DFT results

Calculations on L12 FePd3 (Pm-3m) (+4.5% biaxial strain in the (110) plane) with WC yield a density of states within about 0.2 eV of the Fermi level of 0.913 states/eV per atom, a mean Fermi velocity of 2.922 10⁵ m/s, a spin polarisation near the Fermi level of -48.59 % and a largest spin moment on one atom of 3.360 μB. Experiment gives unstrained FePd3 (AuCu3 type, Pm-3m) an ordered moment of 2.73 μB (for Fe, literature value, atomic order possibly incomplete). With DFT-PBEsol, we obtain for CrB-type BNi a density of states within about 0.2 eV of the Fermi level of 0.286 states/eV per atom, a mean Fermi velocity of 4.570 10⁵ m/s, a shear modulus (Hill average) of 118.2 GPa, a Young's modulus (Hill average) of 311.3 GPa, a Poisson's ratio (Hill average) of 0.317 and a longitudinal speed of sound in a polycrystal of 7.738 km/s. With DFT-r2SCAN, we obtain for AgNi2VS4 (P-42m) (+2.4% uniaxial strain along [110]) a density of states within about 0.2 eV of the Fermi level of 0.490 states/eV per atom, a spin polarisation near the Fermi level of -97.13 %, a largest spin moment on one atom of 0.762 μB, an energy relative to the unstrained cell of 0.963 meV/atom and a uniaxial stress, positive in tension of 0.820 GPa. With DFT-r2SCAN, we obtain for AlBaZn2 (R-3m, #166) a density of states within about 0.2 eV of the Fermi level of 0.606 states/eV per atom, a mean Fermi velocity of 5.299 10⁵ m/s, a Drude plasma energy (mean over directions) of 4.803 eV, a Drude plasma energy (in the basal plane) of 5.433 eV, a Drude plasma energy (along c) of 3.190 eV and a resistivity times mean free path, ρλ (mean over directions) of 13.93 10⁻¹⁶ Ω m². With DFT-r2SCAN, we obtain for CGe2NZr4 (P-3m1, #164) a density of states within about 0.2 eV of the Fermi level of 0.369 states/eV per atom. Calculations on Si2V (Cmcm, #63) with DFT (LDA) yield a density of states within about 0.2 eV of the Fermi level of 0.545 states/eV per atom. With DFT-r2SCAN, we obtain for AsB4N2P (P3m1, #156) (under an applied pressure of 3 GPa) a density of states within about 0.2 eV of the Fermi level of 0.049 states/eV per atom. Calculations on Ta5W3 (Cmmm, #65) with DFT-PBEsol yield a density of states within about 0.2 eV of the Fermi level of 0.890 states/eV per atom. Calculations on Ni4PdZn5 (P4/mmm, #123) with DFT-PBEsol yield a density of states within about 0.2 eV of the Fermi level of 0.356 states/eV per atom. With LAK, we obtain for Re3Sn (Pm-3n, #223) a density of states within about 0.2 eV of the Fermi level of 1.006 states/eV per atom. Calculations on N2SSc3 (Immm, #71) with DFT-PBEsol yield a density of states within about 0.2 eV of the Fermi level of 0.224 states/eV per atom, a shear modulus (Hill average) of 110.2 GPa, a Young's modulus (Hill average) of 268.6 GPa, a Poisson's ratio (Hill average) of 0.219, a longitudinal speed of sound in a polycrystal of 8.619 km/s and a transverse speed of sound in a polycrystal of 5.168 km/s. Calculations on CNZr4 (Cmmm, #65) (-1% isotropic strain within the (010) plane) with optB86b-vdW yield a density of states within about 0.2 eV of the Fermi level of 0.628 states/eV per atom, an energy relative to the unstrained cell of 4.009 meV/atom and a mean in-plane stress, positive in tension of -3.742 GPa.